DFT results

| Formula | Case | Functional | Remark | Result |
|---|---|---|---|---|
| a free-standing (110) film of 8 cation layers cut from monoclinic (P21/c) Hf0.5Zr0.5O2 | Hf and Zr in alternate planes, bare | HSE06 on r2SCAN+rVV10 geometries | this method missed its lab check; the k-mesh can miss a band edge | ionisation energy (from the bulk band edge, face with the higher vacuum level) 6.80 eV; ionisation energy (from the bulk band edge, face with the lower vacuum level) 6.77 eV |
| the gas-phase reaction Bi(OtBu)3 + NH3 → Bi(NH2)(OtBu)2 + tBuOH | - | transition-state theory on ωB97M(2)//PBE0-D3(BJ) | not checked against measurements; the barrier from the reactants' complex may be much higher | log10 of the rate per molecule in s⁻¹ under 100 Pa of the co-reactant (200 °C) -6.3; log10 of the rate per molecule in s⁻¹ under 100 Pa of the co-reactant (300 °C) -4.9; log10 of the rate per molecule in s⁻¹ under 100 Pa of the co-reactant (400 °C) -3.9 |
| tetragonal (P42/nmc) Hf0.5Zr0.5O2 with La on 12.5% of the cation sites and compensating vacancies on 3.12% of the O sites | clamped to the polar phase's (111) plane at +2% biaxial strain, in its own lowest orientation, one quasi-random Hf14Zr14La4O62 cell | LDA | the same calculation in r2SCAN+rVV10 missed its lab check; the tetragonal cell is distorted, and is tetragonal only on average | mean static permittivity (at fixed strain) 33.8; static permittivity normal to the film (at fixed strain, with its fourfold axis at about 55° to the film's normal) 27.8; lowest principal static permittivity (at fixed strain) 26.2; middle principal static permittivity (at fixed strain) 33.2; highest principal static permittivity (at fixed strain) 42.0 |
| cubic diamond (C) | silicon substitutional complexed with interstitial hydrogen, charge -1, atom: Si with 1 H at 1.39 Å and 4 C at 1.74 to 1.78 Å, part of the defect | HSE06 ΔSCF on r2SCAN geometries | such values missed their lab check; the frozen core may make Si's shifts 10 to 20% too large | core-level Si 2p binding-energy shift (relative to Si on C's site at charge 0) -2.26 eV |